At the PBE0-D3(BJ) on r2SCAN+rVV10 geometries level, the reaction La-O + CH3OH → La-OCH3 + H-O of one molecule with one La-O bond in La2Si2O7 glass (at a representative 2.64 Å La–O bond, with the attacked La coordinated by 8 O, and the leaving O by 1 Si and 3 La at 94°, 98° and 113° to that bond) (remark: the same calculation in r2SCAN+rVV10 missed its lab check on reaction energies; a learned potential made the glass; other bonds change too; the search is unsure in glasses with a metal) shows a reaction energy (from the free gas and the empty glass, negative if favourable) of 1.35 eV.

According to r2SCAN+rVV10, the reaction O-SiH2(NHtBu)* + OH → O-SiH(NHtBu)(OH)* + H (ligand's substitution by a radical; following O-H* + SiH2(NHtBu)2 → O-SiH2(NHtBu)* + tBuNH2; the grafted Si is bonded to one O of the surface) on hydroxylated α-cristobalite SiO2(101) with 4.9 single silanols per nm² (slab model with a 1.63 nm² lateral cell) (remark: not checked against measurements) has a reaction energy (from the separated reactants to the separated products, at the best site found) of -1.94 eV.

At the rev-vdW-DF2 level, the reaction Cu(Cp)* → Cu(cyclo[CCHCHCHCH])* + H* on Al/Cu-terminated θ-CuAl2(101) (remark: this method puts whole depositions too far uphill) shows a reaction energy (each species adsorbed separately) of 0.53 eV.

At the rev-vdW-DF2//r2SCAN+rVV10 level, the reaction H(g) + CH3* → CH4(g) (abstraction by a radical) at a surface Si atom on 3C-SiC(001)-2×1, otherwise covered with H (neighbouring Si site occupied by H, cell area 1.52 nm²) (remark: not checked against measurements) shows a reaction energy (from the separated reactants to the separated products) of -1.37 eV, a reaction energy (from the separated reactants to the adsorbed products, before desorption) of -1.47 eV and a desorption energy of the gaseous product of 0.10 eV.

According to RPBE//r2SCAN+rVV10, the etch step (*NH)(*O)Si(OH)2 + H2O(g) → (*O)Si(OH)3 + *NH2 (H2O breaking the Si-N back bond, with a neighbouring group of the surface as the proton's relay; once the site has reacted with 1 H2O) on amorphous Si2N2O with 1.7 NH2, 3.4 OH and 3.4 NH per nm² (at the Si that starts bonded to O at 1.62, O at 1.63, O at 1.66 and N at 1.71 Å, whose 1.71 Å bond breaks, 1.18 nm² cell) (remark: not checked against measurements; its edge-sharing tetrahedra may be unusually reactive; one patch of a glass that a learned potential made; one site of one small amorphous model; the surface is metastable, as it has a lower form) has a reaction energy (from the separated reactants to the product) of 1.33 eV.

At the optB88-vdW//rev-vdW-DF2 level, SiBrCl2* → SiBrCl* + Cl* on Si-terminated ZrSi2(021) (c < a < b) (remark: not checked against measurements) shows a reaction energy (each species adsorbed separately) of -0.61 eV.

At the RPBE//rev-vdW-DF2 level, MoCl5(a) → MoCl4(a) + Cl(a) on the Mo(321) surface with a preadsorbed chlorine density of 7.2 atoms/nm² (slab area 1.11 × 10⁻¹⁴ cm² per cell) (remark: this method puts whole depositions too far uphill; the layer rearranges into a higher form than its reference, and a lower one may exist; an adsorbed state may be short-lived; it may split as it lands) shows a reaction energy (each species adsorbed separately) of -1.58 eV.

At the r2SCAN+rVV10 level, the etch step *HfF2 + HF(g) → *HfF2-F + H (on 1 O), where F is shared with Hf (HF splitting its H-F bond; once the site has reacted with 2 HF) on clean (001) facet of m-HfO2 (periodic surface cell, 1.06 nm² in area) (remark: not checked against measurements; the product is barely a minimum; the surface is metastable, as it has a lower form) shows a reaction energy (from the separated reactants to the product) of -0.30 eV.